Calculations on the Mn4NbP2 (1 0 0) surface (#136) (6.7 Å film) with PBEsol+DMFT yield a largest long-lived d-shell local moment in the paramagnetic state of 3.359 μB and a largest instantaneous d-electron local moment of 3.560 μB. Calculations on a neutral Co-on-Zn antisite (CoZn) in Ga2ZnCoSc4 (#166) (32-atom cell) with PBEsol+DMFT yield a largest long-lived d-shell local moment in the paramagnetic state of 0.896 μB and a largest instantaneous d-electron local moment of 1.629 μB. With PBEsol+DMFT, we obtain for a neutral Tl vacancy in NiTl2PbO6 (C2) (30-atom cell) a largest long-lived d-shell local moment in the paramagnetic state of 1.083 μB and a largest instantaneous d-electron local moment of 1.383 μB. With PBEsol+DMFT, we obtain for Au3Rh2Y3 (#189) a largest long-lived d-shell local moment in the paramagnetic state of 0.023 μB, a largest instantaneous d-electron local moment of 1.148 μB and a quasiparticle mass renormalization of 1.032. With PBEsol+DMFT, we obtain for MnCdBr4 (#166) a largest long-lived d-shell local moment in the paramagnetic state of 4.877 μB and a largest instantaneous d-electron local moment of 4.889 μB. Calculations on Fe at the Ni position (FeNi) (site 1 of 2) in Ni3CdCs4F12 (#166) (1 in 6) with PBEsol+DMFT yield a largest long-lived d-shell local moment in the paramagnetic state of 3.902 μB and a largest instantaneous d-electron local moment of 3.914 μB. With PBEsol+DMFT, we obtain for H at the O position (HO) (next to 1 Sn and 2 Ti) in TiSn2O4 (#135) (1 in 16) (remark: doubtful: the run may have ended in a false, metastable or unconverged electronic or spin state) a largest long-lived d-shell local moment in the paramagnetic state of 0.003 μB and a largest instantaneous d-electron local moment of 1.105 μB. With PBEsol+DMFT, we obtain for Al8Fe4La (#12) a largest long-lived d-shell local moment in the paramagnetic state of 1.084 μB and a largest instantaneous d-electron local moment of 1.968 μB. With PBEsol+DMFT, we obtain for Ru2ZrBa3O9 (#194) a largest long-lived d-shell local moment in the paramagnetic state of 0.966 μB and a largest instantaneous d-electron local moment of 1.679 μB. With PBEsol+DMFT, we obtain for a neutral vacancy on the Fe sublattice (VFe) (site 2 of 2) in Fe3LaBa2O9 (#164) (45-atom cell) a largest long-lived d-shell local moment in the paramagnetic state of 3.756 μB and a largest instantaneous d-electron local moment of 3.916 μB. Calculations on PtTiS3Se (#8) with PBEsol+DMFT yield a largest long-lived d-shell local moment in the paramagnetic state of 0.000 μB and a largest instantaneous d-electron local moment of 1.462 μB. Calculations on a neutral V vacancy in V2SnO6 (P-31m) (27-atom cell) with PBEsol+DMFT yield a largest long-lived d-shell local moment in the paramagnetic state of 0.491 μB and a largest instantaneous d-electron local moment of 1.489 μB. Calculations on the CuNb2CS2 (11-20) surface (#156) (5.0 Å film) with PBEsol+DMFT yield a largest long-lived d-shell local moment in the paramagnetic state of 0.114 μB, a largest instantaneous d-electron local moment of 1.658 μB and a quasiparticle mass renormalization of 1.068. Calculations on the (001) surface of Sr2CuP2O8 (C2/m) (18.8 Å film) with PBEsol+DMFT (remark: not the ground state) yield a largest long-lived d-shell local moment in the paramagnetic state of 0.857 μB and a largest instantaneous d-electron local moment of 0.937 μB. Calculations on P at the N position (P_N) (next to 4 V and 2 W) in W2V2CN3 (#42) (1 in 9) with PBEsol+DMFT yield a largest long-lived d-shell local moment in the paramagnetic state of 0.099 μB and a largest instantaneous d-electron local moment of 1.719 μB. Calculations on Ta substituting for Sc in Sc2CrPt9 (P4/mmm) (1 in 4) with PBEsol+DMFT yield a largest long-lived d-shell local moment in the paramagnetic state of 3.903 μB and a largest instantaneous d-electron local moment of 4.064 μB. With PBEsol+DMFT, we obtain for a neutral Ru self-interstitial (Ru_i) in TlRuTeO6 (#149) (27-atom cell) a largest long-lived d-shell local moment in the paramagnetic state of 0.614 μB and a largest instantaneous d-electron local moment of 1.474 μB. With PBEsol+DMFT, we obtain for Al3Ru4W (#139) a largest long-lived d-shell local moment in the paramagnetic state of 0.037 μB, a largest instantaneous d-electron local moment of 1.421 μB and a quasiparticle mass renormalization of 1.100. With PBEsol+DMFT, we obtain for N at the O position (NO) in Sn2Ti2Sc2O (#139) (1 in 5) a largest long-lived d-shell local moment in the paramagnetic state of 0.369 μB and a largest instantaneous d-electron local moment of 1.658 μB. Calculations on a neutral O vacancy (site 3 of 6) in HfTi2O6 (P1) (36-atom cell) with PBEsol+DMFT yield a largest long-lived d-shell local moment in the paramagnetic state of 0.893 μB and a largest instantaneous d-electron local moment of 1.357 μB. With PBEsol+DMFT, we obtain for the Al2FeMn (1 1 0) surface (#225) (8.2 Å film) a largest long-lived d-shell local moment in the paramagnetic state of 2.951 μB and a largest instantaneous d-electron local moment of 3.212 μB. With PBEsol+DMFT, we obtain for the (010) surface of CoPt3Ni2 (Cmmm) (5.7 Å film) a largest long-lived d-shell local moment in the paramagnetic state of 1.806 μB and a largest instantaneous d-electron local moment of 1.983 μB. With PBEsol+DMFT, we obtain for the α-PbCl2-type manganese(II) fluoride (0 0 1) surface (13.7 Å film) (remark: not the ground state) a largest long-lived d-shell local moment in the paramagnetic state of 4.923 μB and a largest instantaneous d-electron local moment of 4.930 μB. With PBEsol+DMFT, we obtain for Zn substituting for Ni in CuNiP (F-43m) (1 in 8) a largest long-lived d-shell local moment in the paramagnetic state of 0.084 μB and a largest instantaneous d-electron local moment of 0.995 μB. With PBEsol+DMFT, we obtain for RuCo2NiAl4 (C2) a largest long-lived d-shell local moment in the paramagnetic state of 0.234 μB and a largest instantaneous d-electron local moment of 1.347 μB. With PBEsol+DMFT, we obtain for Ga3Co2Ti3 (#189) a largest long-lived d-shell local moment in the paramagnetic state of 0.122 μB, a largest instantaneous d-electron local moment of 1.613 μB and a quasiparticle mass renormalization of 1.243. Calculations on Fe3As (Pm-3n) with PBEsol+DMFT yield a largest long-lived d-shell local moment in the paramagnetic state of 1.634 μB and a largest instantaneous d-electron local moment of 2.257 μB. With PBEsol+DMFT, we obtain for Hf at the Mn position (HfMn) in D019 GaMn3 (1 in 18) (remark: not the ground state) a largest long-lived d-shell local moment in the paramagnetic state of 3.072 μB and a largest instantaneous d-electron local moment of 3.367 μB. With PBEsol+DMFT, we obtain for the Co2Mo2W (1 0 0) surface (#107) (10.8 Å film) a largest long-lived d-shell local moment in the paramagnetic state of 1.001 μB, a largest instantaneous d-electron local moment of 1.832 μB and a quasiparticle mass renormalization of 2.114. With PBEsol+DMFT, we obtain for orthorhombic copper germanate (#51) (remark: not the ground state) a largest long-lived d-shell local moment in the paramagnetic state of 0.862 μB and a largest instantaneous d-electron local moment of 0.940 μB. With PBEsol+DMFT, we obtain for the SnRu2Mg2 (1 0 0) surface (#127) (6.6 Å film) a largest long-lived d-shell local moment in the paramagnetic state of 0.579 μB, a largest instantaneous d-electron local moment of 1.524 μB and a quasiparticle mass renormalization of 1.505. With PBEsol+DMFT, we obtain for Ni3Co2 (#12) a largest long-lived d-shell local moment in the paramagnetic state of 1.160 μB, a largest instantaneous d-electron local moment of 1.719 μB and a quasiparticle mass renormalization of 2.724.